r2SCAN on HSE06 geometries predicts that Zr on the Al site complexed with Be on the Al site in wurtzite aluminum nitride in #186 (charge +1, spin 1/2, about C1 symmetry, nucleus: Al with 4 N at 1.87 to 1.90 Å, 1.89 Å from the atom with the most spin, the lower in isotropic coupling's size of 2 such) has a ²⁷Al quadrupolar coupling constant of 4.89 MHz and a N↑ − N↓ in the atom's Voronoi cell of -0.003 electrons.